DFT results

Within PBE, the manganese iron silicide MnFe4Si3 (Im-3m) is found to have a volume of 11 Å^3/atom.
Within r²SCAN, ThRh4B4 (P42/nmc) is found to have a volume of 12 Å^3/atom.
ordered CaGe0.5Si0.5N2 (Pbca) was studied in r²SCAN, where its volume equals 13 Å^3/atom.
the sodium beryllium aluminum fluoride NaBeAlF6 (F-43m) was studied in r²SCAN, where its volume equals 10 Å^3/atom.